DFT results

* Cl-substituted (112)[1-10] STGB (Si site) of C11b MoSi2, segregant areal density 4.89 nm^-2: LAK + Landauer transport (remark: the same calculation in r2SCAN missed its lab check on pure metals' clean boundaries; may not be converged; sensitive to the cell, as the crystal has few channels) segregation-induced change in GB specific resistance 6.2 fΩ m², areal resistance 22.6 fΩ m², mean electron reflectivity 72.4 %, Landauer conductance per unit area 0.03211 ×10¹⁵ S/m²